First-principles data

SOGGA11 run on intermetallic Pt₆Cu₃NiAl₆ (space group I4mm, no. 107) finished: electronic density of states near the Fermi level (within about 0.4 eV) = 0.383 states/eV per atom